CsRbK2O4 (C2) was studied in SCAN+rVV10, where its formation energy referenced to the C2/c phases of CsKO₂ and RbKO₂ equals 2.044 meV/atom.